Sb$_2$TeS$_2$ (P2$_1$/c) | DD-r²SCANH with spin-orbit coupling | excess of the least direct gap over the band gap by DD-r2SCANH: 0.10 eV
TaRe (Pm-3m) | r²SCAN | density: 18.84 g/cm³ | cohesive energy: 8.26 eV/atom | states at Fermi level: 0.21 per eV per atom
GaAu$_2$SrSi (P4/nmm) | GGA-PBEsol | logarithmic mean energy of the phonons that couple: 8.1 meV | London penetration depth without defects: 49 nm | coherence length without defects: 499 nm | spread of the superconducting gap over the Fermi surface: 29 % | product of λ and the phonons' mean square energy: 112 meV²
TlSbTe2 (R-3m) | rev-vdW-DF2 | magnetic moment: 0.00 μB/atom
LaSr$_3$SbTe$_3$ (P4/mmm), start: r²SCAN | G0W0@r²SCAN | least direct gap by G0W0 from r2SCAN: 0.61 eV | excess of the least direct gap over the band gap by G0W0 from r2SCAN: 0.00 eV
monoclinic RbH$_2$PO$_4$ (P2$_1$/m) | r²SCAN+rVV10, at 0 K, by one route | spontaneous polarisation: 0.0 μC/cm² [expt.: RbH2PO4 (phase not stated): spontaneous polarisation 5.6 μC/cm² (single crystal, saturation value)]
Li2BeSi (P63/mmc) | GGA-PBE | formation energy: -0.20 eV/atom
CaKF$_3$ (Pm-3m) | HSE | theoretical band gap: 8.45 eV [expt.: CaKF3 (Pnma): band gap 10.86 eV]